Calculations on Zr6C5 in C2/m with PET-OMAD-S (machine-learned potential) yield a Hill-averaged shear modulus GH of 127.7 GPa, an E_VRH of 302.9 GPa, a Poisson's ratio νH in the Hill approximation of 0.186, a longitudinal wave speed cL in a polycrystal of 7.107 km/s, a transverse elastic wave velocity in the polycrystal of 4.414 km/s and a Debye temperature (elastic) of 601.2 K.

With PET-OMat-S (machine-learned potential), we obtain for La3Sb2Te in P-3m1 a Hill-averaged shear modulus GH of 26.55 GPa, an E_VRH of 67.98 GPa, a single-crystal elastic constant C11 of 86.49 GPa, a single-crystal elastic constant C12 of 27.90 GPa, a single-crystal elastic constant C13 of 41.07 GPa and a single-crystal elastic constant C33 of 70.75 GPa.

Calculations on Rb4GaI5 in I4 with MACE-MPA-0 (machine-learned potential) yield a Hill-averaged shear modulus GH of 4.36 GPa, an E_VRH of 11.39 GPa, a single-crystal elastic constant C11 of 20.12 GPa, a single-crystal elastic constant C12 of 5.75 GPa, a single-crystal elastic constant C13 of 4.04 GPa and a single-crystal elastic constant C33 of 19.90 GPa.

With MACE-MPA-0 (machine-learned potential), we obtain for Ca3SbCl3 in Pm-3m a Hill-averaged shear modulus GH of 22.25 GPa, an E_VRH of 54.61 GPa, a single-crystal elastic constant C11 of 79.19 GPa, a single-crystal elastic constant C12 of 10.46 GPa, a single-crystal elastic constant C44 of 16.51 GPa and a highest zone-center phonon frequency of the computed cell of 247.1 cm⁻¹.

With SevenNet-l3i5 (machine-learned potential), we obtain for Cu4TeSe5 in I4/m a Hill-averaged shear modulus GH of 25.74 GPa, an E_VRH of 69.54 GPa, a single-crystal elastic constant C11 of 127.9 GPa, a single-crystal elastic constant C12 of 59.33 GPa, a single-crystal elastic constant C13 of 50.30 GPa and a single-crystal elastic constant C33 of 124.5 GPa.

Calculations on Rb2TeS2 in Cmc2_1 with PET-OMAD-S+D3(BJ) (machine-learned potential) yield a Hill-averaged shear modulus GH of 15.70 GPa, an E_VRH of 39.12 GPa, a Poisson's ratio νH in the Hill approximation of 0.246, a longitudinal wave speed cL in a polycrystal of 3.308 km/s, a transverse elastic wave velocity in the polycrystal of 1.921 km/s and a Debye temperature (elastic) of 208.2 K.

With EAM (force field), we obtain for Mo8CuAg in P-1 a Hill-averaged shear modulus GH of 99.37 GPa, an E_VRH of 254.0 GPa, a highest zone-center phonon frequency of the computed cell of 273.1 cm⁻¹, a mixing energy relative to Mo4Ag and Mo4Cu in the I4/m structure of 8.080 meV per atom, a Poisson's ratio νH in the Hill approximation of 0.278 and a longitudinal wave speed cL in a polycrystal of 5.711 km/s.

With PET-MAD-S 1.6 (machine-learned potential), we obtain for Li2InAlSe2S2 in C2 a Hill-averaged shear modulus GH of 20.92 GPa, an E_VRH of 53.95 GPa, a highest zone-center phonon frequency of the computed cell of 440.3 cm⁻¹, a mixing energy relative to Li2InAlSe4 and Li2InAlS4 in the I-42m structure of 2.041 meV per atom, a Poisson's ratio νH in the Hill approximation of 0.289 and a longitudinal wave speed cL in a polycrystal of 4.518 km/s.

Calculations on Mn3CoSn8 in P422 with MACE-MPA-0 (machine-learned potential) yield a Hill-averaged shear modulus GH of 37.89 GPa, an E_VRH of 94.17 GPa, a single-crystal elastic constant C11 of 117.0 GPa, a single-crystal elastic constant C12 of 29.51 GPa, a single-crystal elastic constant C13 of 36.68 GPa and a single-crystal elastic constant C33 of 108.8 GPa.

With SevenNet-0 (machine-learned potential), we obtain for Zr3C in Immm a Hill-averaged shear modulus GH of 28.58 GPa, an E_VRH of 77.46 GPa, a Poisson's ratio νH in the Hill approximation of 0.355, a longitudinal wave speed cL in a polycrystal of 4.584 km/s, a transverse elastic wave velocity in the polycrystal of 2.173 km/s and a Debye temperature (elastic) of 270.0 K.

With MACE-MPA-0 (machine-learned potential), we obtain for TiWZn4 in P4/mmm (remark: doubtful: it relaxed to a cell whose proportions differ from the given one's by over 8%) a Hill-averaged shear modulus GH of 55.10 GPa, an E_VRH of 145.8 GPa, a single-crystal elastic constant C11 of 211.9 GPa, a single-crystal elastic constant C12 of 113.2 GPa, a single-crystal elastic constant C13 of 117.2 GPa and a single-crystal elastic constant C33 of 143.2 GPa.

With PET-OMAD-S (machine-learned potential), we obtain for Sn5GeSiC in Pm a Hill-averaged shear modulus GH of 21.36 GPa, an E_VRH of 56.81 GPa, a highest zone-center phonon frequency of the computed cell of 602.6 cm⁻¹, a Poisson's ratio νH in the Hill approximation of 0.330, a longitudinal wave speed cL in a polycrystal of 3.850 km/s and a transverse elastic wave velocity in the polycrystal of 1.940 km/s.